Simulation summary

crystal  space group  method  elastic Debye temperature [K]
K2HgBrCl3  Cm, monoclinic  PET-OMat-S+D3(BJ) (machine-learned potential)  139.7
BaAgSb  P-6m2  GGA-PBEsol  213.2